Computed values

Within r²SCAN, N on O's site in amorphous InGaZnO4 (cooled at 270 K/ps) (charge -1, as a nitride ion, with N bonded to Ga at 1.87 Å, Zn at 1.91 Å, Zn at 1.98 Å, In at 2.19 Å) (remark: a learned potential made the glass) is found to have a highest harmonic wavenumber of the defect's atoms, with the host held of 658 cm-1 and a Bader charge of that N of -1.57 e.

Within r²SCAN, Cl interstitial in 1:1:2 (In:Ga:Zn) amorphous In-Ga-Zn oxide (charge -1, as a chloride ion, with Cl bonded to Zn at 2.29 Å, Zn at 2.46 Å) (remark: a learned potential made the glass) is found to have a highest harmonic wavenumber of the defect's atoms, with the host held of 295 cm-1 and a Bader charge of that Cl of -0.68 e.

nitrogen incorporated in place of oxygen in an amorphous In-Zn-O network (In-to-Zn ratio of 1 to 2) (charge -1, as a nitride ion, with N bonded to Zn at 1.91 Å, Zn at 1.97 Å, In at 2.05 Å, In at 2.30 Å) was studied in r²SCAN (remark: a learned potential made the glass), where its highest harmonic wavenumber of the defect's atoms, with the host held equals 670 cm-1 and its Bader charge of that N equals -1.49 e.

F interstitial in 5:1:3 (In:Ga:Zn) amorphous In-Ga-Zn oxide (charge state -1, fluoride ion, bond lengths F–In 2.12 Å and F–Zn 2.12 Å) was studied in r²SCAN (remark: a learned potential made the glass), where its highest harmonic wavenumber of the defect's atoms, with the host held equals 391 cm-1 and its Bader charge of that F equals -0.80 e.